First-principles data

| compound | system | method | remark | result |
|---|---|---|---|---|
| Zn_Se in free-standing monolayer 2H-WSe₂ | - | HSE06 | such sites, shapes and spins missed their lab check | total magnetic moment (spin only) in charge state +1 1 μB; distance from Zn to the nearest W atom, charge state q = +1 2.65 Å; net atomic charge of Zn from Bader analysis, charge state +1 0.37 e; total magnetic moment (spin only) in charge state 0 2 μB; distance from Zn to the nearest W atom, charge state q = 0 2.63 Å; net atomic charge of Zn from Bader analysis, charge state 0 0.31 e |
| RuCp2 adsorbed on GaN(0001), with three Cl for every four top Ga atoms | coverage 0.95 per nm², intact | RPBE-D3//r2SCAN+rVV10 | not checked against measurements; the gap nearly closes, so it's sensitive to the cell and method; the slab has an unscreened polarization field | E_ads (negative for stable adsorption) -0.45 eV |
| amorphous InGaZnO4 (cooled at 270 K/ps) | O atom (bonded to 3 In; 3.74 Å from the defect) at an O vacancy with one H 3.6 Å away (charge -1; as H on metal; the missing O was bonded to 2 In and 1 Ga; the metals nearest to the vacant site are Zn at 1.5 Å, In at 1.9 Å, Zn at 2.1 Å, Zn at 2.6 Å and Ga at 3.0 Å) | r2SCAN | not checked against measurements; a learned potential made the glass; metals trap two of the electrons, and in HSE06 such forms are almost never as stable as charge +1; includes a lasting rearrangement of the glass; without the cell's charged background, about 0.2 eV higher per unit of positive charge; with the core hole its sign may differ | O 1s binding energy shift in the initial-state approximation, relative to the O mean in the pristine film -0.41 eV; initial-state O 1s core-level binding energy shift relative to the same atom in the defect-free structure 0.06 eV |
| IrF₂ adsorbed on the Ir(100) surface | - | rev-vdW-DF2 | this method missed its lab check; some starts fell apart, so it may be short-lived | formation energy relative to Ir(s), HF(g) and H₂(g) 0.49 eV |
| S on 1L 1T-SnS₂ (one adsorbed atom) | - | r2SCAN+rVV10 | not checked against measurements | adatom adsorption energy E_ads (gas-phase atom as zero, negative if bound) -1.980 eV |
| m-zirconia | gold incorporated on the zirconium sublattice, charge -2, spin 1/2, about C1 symmetry, nucleus: Zr with 7 O at 2.07 to 2.30 Å, 3.05 Å from the atom with the most spin | PBEsol on HSE06 geometries | hardly checked against measurements for such a metal; the isotropic part lacks core polarization | Zr-91 spin-dipolar hyperfine constant A_dip (A∥ = A_iso + 2A_dip) -0.26 MHz |
| In-Ga-Zn oxide (amorphous, 2:3:1 metal atomic ratio) | O atom (bonded to 3 Ga at 1.85 to 2.00 Å), defect-free, melt-quenched sample 6 | LAK on r2SCAN geometries | such values missed their lab check; a learned potential made the glass | oxygen-17 quadrupolar coupling C_Q 5.54 MHz |
| single hydrogen solute atom on a substitutional site 3.7 Å below the (110) surface of copper | H off-centre in the vacancy, vacancy formation energy included | rev-vdW-DF2 | - | height of H relative to the top atomic plane of the clean surface -2.49 Å; off-site displacement of H 1.73 Å; H–Cu NN distance 1.81 Å; partial charge on H from Bader analysis -0.21 e; largest host-lattice atomic displacement u_max 0.06 Å |
| OH-terminated anatase TiO₂(001) (4.7 terminal OH nm⁻²) | Ti atom (in Br2Ti; bonded to 2 Br, and to 2 O of the surface) of the adsorbed product of the step O-H* + O-TiBr3* → (O)2TiBr2* + HBr (earlier: TiBr4 binds at O-H and loses Br as HBr), coverage 0.78 × 10¹⁴ cm⁻² | HSE06 ΔSCF on r2SCAN+rVV10 geometries | its lab check passed, but had no case like this; the real surface's full reconstruction is left out; the product may have lower forms; less sure for a transition metal in a compound | Ti 2p3/2 relative binding energy (substrate line set to zero) -0.86 eV |
| diffusion of the interstitial H along the coincidence interface of C54 TiSi2(001) with Ti-terminated TiN(111) | TiN strained -3.1% and -3.6% to fit a 7:19 ratio of surface cells at 4.2° rotation, in the setting with a shortest and c longest | PBEsol | the same calculation in r2SCAN missed its lab check; an idealized interface; not relaxed in its magnetic state; the interface was relaxed in a higher electronic state | point-defect segregation energy from bulk TiSi₂ (negative if exothermic) -1.02 eV |
| As_Ga near the interface of pseudomorphic In₀.₅Ga₀.₅As on InP(001) | 5.2 Å into the In₀.₅Ga₀.₅As from interface 1, site bonded to 4 As | HSE06 | one site in one model | total spin magnetization in charge state +2 0.00 μB; distance from the As atom to its nearest bonded neighbour, As, charge state +2 2.483 Å; IAO atomic charge of As for the defect in charge state +2 0.33 e |
| the reaction MoO(Cp)* → Mo(Cp)* + O* on Mo(110) | - | harmonic transition-state theory on rev-vdW-DF2 | this method missed its lab check on barriers; an adsorbate's ring lies on the surface, and has nearly left its metal; the barrier may be too low, as DFT didn't follow the whole path | lg(k_rev/s⁻¹) at 300 °C, site-normalised, unit coverages 6.8 |
| rutile tin dioxide | vanadium incorporated on the tin sublattice, charge 0, spin 1/2, about D2h symmetry, nucleus: Sn with 6 O at 2.06 to 2.08 Å, 3.7 Å from the atom with the most spin, mean of 4 alike | HSE06 | - | spin-up minus spin-down electron count in the atom's Voronoi cell 0.002 electrons; s-orbital spin population in the atom's PAW sphere 0.002 electrons; l = 1 component of the spin population in the atom's PAW sphere 0.001 electrons |
| amorphous In-Zn oxide (In:Zn = 1:3) | O atom (bonded to 4 Zn; 3.03 Å from the defect) at an O vacancy holding one H (charge +1; as H on metal; the missing O was bonded to 1 In and 3 Zn; nearest metals Zn at 2.0 Å, Zn at 2.1 Å, In at 2.4 Å, Zn at 2.8 Å and Zn at 3.4 Å) | r2SCAN | such values missed their lab check; a learned potential made the glass | oxygen-17 quadrupolar coupling C_Q -1.51 MHz; electric field gradient asymmetry parameter 0.33 |
| amorphous In-Ga oxide (In:Ga = 1:1) | O atom (bonded to 1 In and 2 Ga; 3.09 Å from the defect) at interstitial H (charge +1; as a hydroxyl; nearest metals Ga at 2.5 Å, In at 2.7 Å, In at 2.7 Å, Ga at 2.8 Å and In at 3.1 Å) | r2SCAN | not checked against measurements; a learned potential made the glass; without the cell's charged background, about 0.2 eV higher per unit of positive charge; with the core hole its sign may differ | O 1s binding energy shift in the initial-state approximation, relative to the O mean in the pristine film 0.17 eV; initial-state O 1s core-level binding energy shift relative to the same atom in the defect-free structure 0.43 eV |
| Sn atom inserted into amorphous Si₄O₅N₂ | charge q = 0, average of all cells | DD-PBE0 on r2SCAN geometries | not checked against measurements; a learned potential made the glass; a lower path may be missing | energy barrier to migrate 10 Å from the most stable site 3.75 eV |